Computed values

The (110) surface of Cu4S3Br [Pmn2_1, #31] was studied in r²SCAN, where its surface energy σ equals 0.38 J/m^2.
Within r²SCAN+rVV10, the (110) surface of SiPN3 [Pmn2_1, #31] is found to have a valence band maximum below the vacuum level of 7.14 eV.
Ba4S3Cl [Cmmm, #65] was studied in r²SCAN, where its G equals 23 GPa and its Young's modulus E equals 59 GPa.
BeAl2SiN4 [Pmn21] was studied in r²SCAN, where its G equals 149 GPa and its Young's modulus E equals 364 GPa.